With transition-state theory on PBEsol with r2SCAN+rVV10's prefactor, we obtain for a single Fe adatom at a close-packed step on the Ir(100) surface (remark: the same calculation in r2SCAN+rVV10 missed its lab check on barriers) a jump rate per path parallel to the step at its foot, 25 °C of 0.020 s⁻¹, a jump rate per path parallel to the step at its foot, 100 °C of 17 s⁻¹, a jump rate per path parallel to the step at its foot, 250 °C of 35000 s⁻¹ and a jump rate per path parallel to the step at its foot, 400 °C of 2.5e+06 s⁻¹.